compound, space group, system, theory, remark, result
CrFeAs, #189, "Nb substituting for Cr (NbCr), 1 out of 9", HSE06, not the ground state; doubtful: it includes the strain energy of another functional's geometry, substitution energy -1.4 eV
pilsenite (Bi4Te3), R-3m, "Sb substituting for Bi (6-fold site), 25% Sb", r2SCAN, -, lattice constant a 4.432 Å; lattice constant c 43.41 Å; mean distance from the doped site to its 6 nearest neighbours 3.121 Å; change in volume per atom -2.198 %
Li2CrCl4, #15, "neutral Cr interstitial (Cr_i), 28 atoms/cell", DD-RSH-CAM, "not the ground state; doubtful: the k-mesh, or the interpolation on it, may be too coarse", calculated widest gap near the Fermi level 1.437 eV; calculated gap between filled and empty levels 1.437 eV
Ir8Co, #139, "(100)-oriented surface, 16.1 Å thick film", r2SCAN, doubtful, work function 4.8 eV
TaNiGe, #62, -, r2SCAN+rVV10, -, formation energy -0.5 eV/atom
Ti2Se3, #11, "(010)-oriented surface, 5.3 Å thick film", GAM, -, work function 4.7 eV
ZrTa2C3, #15, "neutral Ta vacancy (VTa) (site 1 of 2), 36 atoms/cell", HSE06, -, density of states within about 0.4 eV of the Fermi level 0.193 states/eV per atom
YSc4AlN6, #156, -, PET-MAD-S 1.6 (machine-learned potential), -, bulk modulus 192 GPa
Y3Rh2Sn, #123, "(101)-oriented surface, 9.7 Å thick film", HISS, -, work function 3.1 eV
CdGe2O5, #2, -, PBEsol, -, volume 11 Å³/atom
Al2GaPAs2, Imm2, "(010) surface, 17.8 Å film", LDA, -, ionization potential 5.4 eV
Cu2In2TeS3, #5, -, optPBE-vdW, -, energy of mixing from CuInS2 and CuInTe2 in the I-42d structure 24.73 meV/atom
Zr3Ru3Ge2Si, P-62m, -, PBEsol, -, volume 16 Å³/atom
ScHf3Pt2, -, "film with its surfaces parallel to the (110) planes, film thickness ~8 Å, plane indexed on the ordered lattice, Y replacing the outermost Sc atoms", r2SCAN, -, work function 3.1 eV
Sc2VAlO6, #146, "Zr substituting for vanadium (Zr_V), 1 out of 4", r2SCAN+rVV10, -, substitution energy -1.9 eV
LiCuAl2Se4, #82, "Zn substituting for Li (ZnLi), 1 out of 8", HSE06, doubtful, substitution energy 3.0 eV